Within r2SCAN+rVV10, Si<sub>i</sub> in Ge<sub>4</sub>SeS<sub>3</sub> in P-1 (an ordered alloy) is found to have a d<sub>min</sub>(Si–S), q = +4 of 2.14 Å, a d<sub>min</sub>(Si–S), q = +2 of 2.14 Å and a d<sub>min</sub>(Si–S), q = -2 of 2.10 Å.